Calculated properties

| crystal | case | functional | remark | shortest edge of the pseudocubic cell [Å] | middle edge of the pseudocubic cell [Å] | longest edge of the pseudocubic cell [Å] |
|---|---|---|---|---|---|---|
| antipolar Pbca phase of Hf<sub>0.5</sub>Zr<sub>0.5</sub>O<sub>2</sub> with Mg substituted on 9.38% of the cation sites and 4.69% of the O sites vacant for charge compensation | stress-free, Zr<sub>15</sub>Hf<sub>14</sub>Mg<sub>3</sub>O<sub>61</sub> SQS supercell, one configuration | r²SCAN+rVV10 | not checked against measurements | 5.026 | 5.080 | 5.181 |
| Lu-doped monoclinic Hf<sub>0.5</sub>Zr<sub>0.5</sub>O<sub>2</sub> (P21/c) with Lu on 18.8% of cation sites and charge-compensating vacancies on 4.69% of O sites | stress-free, Hf<sub>13</sub>Zr<sub>13</sub>Lu<sub>6</sub>O<sub>61</sub> SQS supercell, one configuration | DFT-HSE06 | not checked against measurements; the monoclinic phase is strongly distorted | 5.189 | 5.193 | 5.332 |
| monoclinic (P21/c) ZrO2 with Ga on 6.25% of the cation sites and compensating vacancies on 1.56% of the O sites | clamped to the polar phase's (111) plane at +2% biaxial strain, in its own lowest orientation, one quasi-random Zr30Ga2O63 cell | DFT-PBEsol | not checked against measurements | 4.958 | 5.125 | 5.301 |
| Ba-doped monoclinic ZrO<sub>2</sub> (P21/c) with Ba on 3.12% of cation sites and charge-compensating vacancies on 1.56% of O sites | polar-phase (001) in-plane lattice, ε<sub>∥</sub> = +3%, this phase in its lowest-energy epitaxial orientation, single quasirandom Zr<sub>31</sub>BaO<sub>63</sub> supercell | DFT (LDA) | not checked against measurements | 5.079 | 5.168 | 5.389 |
| P42/nmc tetragonal Hf<sub>0.5</sub>Zr<sub>0.5</sub>O<sub>2</sub>, Gd on 6.25% of cation sites, compensating O vacancies on 1.56% of O sites | polar-phase (111) in-plane lattice, ε<sub>∥</sub> = +1%, this phase in its lowest-energy epitaxial orientation, single quasirandom Hf<sub>15</sub>Zr<sub>15</sub>Gd<sub>2</sub>O<sub>63</sub> supercell | DFT-PBEsol | not checked against measurements; the tetragonal cell is distorted, and is tetragonal only on average | 5.101 | 5.110 | 5.199 |
| vacancy-compensated Al-doped Pca2₁ ZrO<sub>2</sub>, Al on 6.25% of cation sites and vacancies on 1.56% of O sites | polar-phase (001) in-plane lattice, ε<sub>∥</sub> = 0%, this phase in its lowest-energy epitaxial orientation, single quasirandom Zr<sub>30</sub>Al<sub>2</sub>O<sub>63</sub> supercell | DFT-PBEsol | not checked against measurements | 5.033 | 5.058 | 5.241 |
| P42/nmc tetragonal ZrO<sub>2</sub>, Sr on 3.12% of cation sites, compensating O vacancies on 1.56% of O sites | polar-phase (001) in-plane lattice, ε<sub>∥</sub> = -1%, this phase in its lowest-energy epitaxial orientation, single quasirandom Zr<sub>31</sub>SrO<sub>63</sub> supercell | r²SCAN+rVV10 | not checked against measurements | 5.015 | 5.120 | 5.229 |
| P42/nmc tetragonal HfO<sub>2</sub>, La on 6.25% of cation sites, compensating O vacancies on 1.56% of O sites | polar-phase (111) in-plane lattice, ε<sub>∥</sub> = -3%, this phase in its lowest-energy epitaxial orientation, single quasirandom Hf<sub>30</sub>La<sub>2</sub>O<sub>63</sub> supercell | r²SCAN+rVV10 | not checked against measurements; the tetragonal cell is distorted, and is tetragonal only on average | 5.076 | 5.103 | 5.145 |
| P21/c ZrO<sub>2</sub> co-doped with 6.25% La and 6.25% Ga on the cation sublattice, charge-compensated by vacancies on 3.12% of O sites | stress-free, Zr<sub>28</sub>La<sub>2</sub>Ga<sub>2</sub>O<sub>62</sub> SQS supercell, one configuration | DFT-r2SCAN | not checked against measurements | 5.166 | 5.225 | 5.342 |
| monoclinic (P21/c) ZrO2 with La on 12.5% of the cation sites, Si on 6.25% of the cation sites and compensating vacancies on 3.12% of the O sites | stress-free, one quasi-random Zr26La4Si2O62 cell | DFT (LDA) | not checked against measurements | 5.178 | 5.197 | 5.294 |
| monoclinic (P21/c) ZrO2 with La on 3.12% of the cation sites, Gd on 3.12% of the cation sites and compensating vacancies on 1.56% of the O sites | stress-free, one quasi-random Zr30LaGdO63 cell | DFT (LDA) | not checked against measurements | 5.107 | 5.207 | 5.256 |
| antipolar orthorhombic ZrO<sub>2</sub> (space group Pbca) in which lanthanum and gallium substitute for 3.12% and 3.12% of the cations, respectively, and 1.56% of the oxygen sites are left empty to compensate | stress-free, Zr<sub>30</sub>LaGaO<sub>63</sub> SQS supercell, one configuration | r²SCAN+rVV10 | not checked against measurements | 5.036 | 5.095 | 5.258 |
| Al+Ta co-substituted HfO<sub>2</sub> with the tetragonal P42/nmc structure (cation-site fractions: 12.5% Al, 12.5% Ta) | stress-free, Hf<sub>24</sub>Al<sub>4</sub>Ta<sub>4</sub>O<sub>64</sub> SQS supercell, one configuration | DFT (LDA) | not checked against measurements; the tetragonal cell is distorted, and is tetragonal only on average | 4.959 | 4.992 | 5.149 |
| P21/c ZrO<sub>2</sub> co-doped with 6.25% La and 3.12% Ce on the cation sublattice, charge-compensated by vacancies on 1.56% of O sites | stress-free, Zr<sub>29</sub>La<sub>2</sub>CeO<sub>63</sub> SQS supercell, one configuration | DFT-HSE06 | not checked against measurements | 5.190 | 5.240 | 5.348 |
| antipolar orthorhombic Pbca Hf<sub>0.75</sub>Zr<sub>0.25</sub>O<sub>2</sub> with 3.12% uncompensated O vacancies on the O sites | stress-free, Hf<sub>24</sub>Zr<sub>8</sub>O<sub>62</sub> SQS supercell, one configuration | DFT-PBEsol | not checked against measurements | 4.999 | 5.033 | 5.224 |
| antipolar orthorhombic (Pbca) HfO2 with In on 3.12% of the cation sites and Ta on 3.12% of the cation sites | stress-free, one quasi-random Hf30InTaO64 cell | DFT-r2SCAN | not checked against measurements | 5.005 | 5.063 | 5.227 |
| P42/nmc tetragonal Hf<sub>0.5</sub>Zr<sub>0.5</sub>O<sub>2</sub>, Gd on 18.8% of cation sites, compensating O vacancies on 4.69% of O sites | stress-free, Hf<sub>13</sub>Zr<sub>13</sub>Gd<sub>6</sub>O<sub>61</sub> SQS supercell, one configuration | DFT-r2SCAN | not checked against measurements; the tetragonal cell is distorted, and is tetragonal only on average; nearer to cubic than to tetragonal | 5.155 | 5.165 | 5.166 |
| vacancy-compensated Mg-doped Pca2₁ ZrO<sub>2</sub>, Mg on 3.12% of cation sites and vacancies on 1.56% of O sites | polar-phase (001) in-plane lattice, ε<sub>∥</sub> = +2%, this phase in its lowest-energy epitaxial orientation, single quasirandom Zr<sub>31</sub>MgO<sub>63</sub> supercell | DFT-r2SCAN | not checked against measurements | 5.018 | 5.171 | 5.383 |
| P42/nmc tetragonal HfO<sub>2</sub>, Yb on 12.5% of cation sites, compensating O vacancies on 3.12% of O sites | stress-free, Hf<sub>28</sub>Yb<sub>4</sub>O<sub>62</sub> SQS supercell, one configuration | DFT (LDA) | not checked against measurements; the tetragonal cell is distorted, and is tetragonal only on average | 5.041 | 5.051 | 5.060 |
| Fe-doped monoclinic HfO<sub>2</sub> (P21/c) with Fe on 12.5% of cation sites and charge-compensating vacancies on 3.12% of O sites | stress-free, Hf<sub>28</sub>Fe<sub>4</sub>O<sub>62</sub> SQS supercell, one configuration | DFT-r2SCAN | not checked against measurements | 5.106 | 5.147 | 5.295 |
| antipolar orthorhombic (Pbca) HfO2 | clamped to the polar phase's (111) plane at +3% biaxial strain, in its own lowest orientation | DFT-PBEsol | not checked against measurements | 5.069 | 5.100 | 5.284 |
| antipolar orthorhombic Pbca Hf<sub>0.5</sub>Zr<sub>0.5</sub>O<sub>2</sub> with cation fractions of 3.12% gallium and 3.12% tantalum | stress-free, Hf<sub>15</sub>Zr<sub>15</sub>GaTaO<sub>64</sub> SQS supercell, one configuration | DFT (LDA) | not checked against measurements | 4.958 | 5.007 | 5.179 |
| P21/c Hf<sub>0.5</sub>Zr<sub>0.5</sub>O<sub>2</sub> co-doped with 6.25% Al and 6.25% Ga on the cation sublattice, charge-compensated by vacancies on 3.12% of O sites | stress-free, Hf<sub>14</sub>Zr<sub>14</sub>Al<sub>2</sub>Ga<sub>2</sub>O<sub>62</sub> SQS supercell, one configuration | DFT-PBEsol | not checked against measurements | 5.086 | 5.140 | 5.276 |
| P21/c HfO<sub>2</sub> with 6.25% of the cations replaced by Y and 6.25% by Nb | stress-free, Hf<sub>28</sub>Y<sub>2</sub>Nb<sub>2</sub>O<sub>64</sub> SQS supercell, one configuration | r²SCAN+rVV10 | not checked against measurements | 5.100 | 5.196 | 5.266 |